{"formula": "orthorhombic Yb2MgMnCo4Ni", "sg": "No. 74", "case": "(101)-oriented surface", "xc": "RPBE", "remark": "on (101), next to Co, Mg, Mn and Yb", "dissociative adsorption barrier of gas-phase N2 (RPBE) [eV]": 0.43}
{"formula": "monoclinic Nd2Rh2Al", "sg": "No. 15", "case": "(100)-oriented surface", "xc": "RPBE", "remark": "on (100), next to Al, Nd and Rh", "dissociative adsorption barrier of gas-phase N2 (RPBE) [eV]": 0.12, "RPBE energy barrier for N2 dissociation from the molecularly adsorbed state [eV]": 0.48}
{"formula": "tetragonal LaRu2Si", "sg": "No. 141", "case": "(001)-oriented surface", "xc": "RPBE", "remark": "on the La side of (001), next to La", "dissociative adsorption barrier of gas-phase N2 (RPBE) [eV]": 0.14}
{"formula": "orthorhombic Sr3GaO", "sg": "No. 74", "case": "(121)-oriented surface", "xc": "RPBE", "remark": "on (121), next to Ga and Sr", "dissociative adsorption barrier of gas-phase N2 (RPBE) [eV]": 0.93, "ETS for N2 dissociation in RPBE [eV]": 0.93, "RPBE energy of N2 fragments coadsorbed on neighboring sites [eV]": -0.95}
{"formula": "orthorhombic Sc4Rh3Sn", "sg": "No. 38", "case": "(001)-oriented surface", "xc": "RPBE", "remark": "on the second side of (001), next to Rh and Sc", "dissociative adsorption barrier of gas-phase N2 (RPBE) [eV]": 0.99}
{"formula": "tetragonal NdNi2Si2", "sg": "No. 139", "case": "(103)-oriented surface", "xc": "RPBE", "remark": "on (103), nearest to Si", "dissociative adsorption barrier of gas-phase N2 (RPBE) [eV]": 1.41, "RPBE energy barrier for N2 dissociation from the molecularly adsorbed state [eV]": 1.71, "ETS for N2 dissociation in RPBE [eV]": 1.41, "RPBE energy of N2 fragments coadsorbed on neighboring sites [eV]": -0.24}
{"formula": "MoAlSi", "sg": "P3212", "case": "(11-21) surface", "xc": "RPBE", "remark": "on (11−21), next to Al, Mo and Si", "dissociative adsorption barrier of gas-phase N2 (RPBE) [eV]": 0.98, "RPBE energy barrier for N2 dissociation from the molecularly adsorbed state [eV]": 1.57, "ETS for N2 dissociation in RPBE [eV]": 0.92, "RPBE energy of N2 fragments coadsorbed on neighboring sites [eV]": -0.44}
{"formula": "orthorhombic LuOsAl", "sg": "No. 62", "case": "(101)-oriented surface", "xc": "RPBE", "remark": "on (101), next to Lu and Os", "dissociative adsorption barrier of gas-phase N2 (RPBE) [eV]": 0.70, "RPBE energy barrier for N2 dissociation from the molecularly adsorbed state [eV]": 1.55, "ETS for N2 dissociation in RPBE [eV]": 0.70, "RPBE energy of N2 fragments coadsorbed on neighboring sites [eV]": -0.98}
{"formula": "hexagonal tungsten disilicide", "sg": "No. 180", "case": "(0001)-oriented surface", "xc": "RPBE", "remark": "on (0001), nearest to Si and W", "dissociative adsorption barrier of gas-phase N2 (RPBE) [eV]": 0.79}
{"formula": "orthorhombic V2GaB2", "sg": "No. 65", "case": "(010)-oriented surface", "xc": "RPBE", "remark": "on (010), next to B, Ga and V", "dissociative adsorption barrier of gas-phase N2 (RPBE) [eV]": 0.77, "RPBE energy barrier for N2 dissociation from the molecularly adsorbed state [eV]": 0.85, "ETS for N2 dissociation in RPBE [eV]": 0.77, "RPBE energy of N2 fragments coadsorbed on neighboring sites [eV]": 0.04}
{"formula": "orthorhombic CeNi4Si", "sg": "No. 65", "case": "(010)-oriented surface", "xc": "RPBE", "remark": "on the CeSi side of (010), nearest to Si", "dissociative adsorption barrier of gas-phase N2 (RPBE) [eV]": 0.47, "RPBE energy barrier for N2 dissociation from the molecularly adsorbed state [eV]": 0.58, "ETS for N2 dissociation in RPBE [eV]": 0.47, "RPBE energy of N2 fragments coadsorbed on neighboring sites [eV]": -1.36}
{"formula": "orthorhombic Mn3Fe9Si4", "sg": "No. 38", "case": "(142)-oriented surface", "xc": "RPBE", "remark": "on the Fe side of (142), next to Fe and Mn", "dissociative adsorption barrier of gas-phase N2 (RPBE) [eV]": 0.25, "RPBE energy barrier for N2 dissociation from the molecularly adsorbed state [eV]": 0.70, "ETS for N2 dissociation in RPBE [eV]": 0.25, "RPBE energy of N2 fragments coadsorbed on neighboring sites [eV]": -1.29}